Calculated properties

YNbO4 in P-4m2 / PBEsol / heat of formation: -3.03 eV/atom
cobalt(II) selenide in P6$_3$/mmc, pressure: 3 GPa / r2SCAN / DOS near E$_F$ (about ±0.2 eV): 0.763 states/eV per atom / average v$_F$: 3.556 10⁵ m/s
Ta$_2$LiKO$_6$ in C2, +2% (010) biaxial strain, out-of-plane dimension fixed / SevenNet-0 (machine-learned potential) / E$_{strained}$ − E$_{unstrained}$: 5.319 meV per atom / mean in-plane normal stress in the tension-positive convention: 2.869 GPa
cadmium pyroarsenate in Fd$\bar{3}$m / MACE-MPA-0 (machine-learned potential) / K$_0$: 179 GPa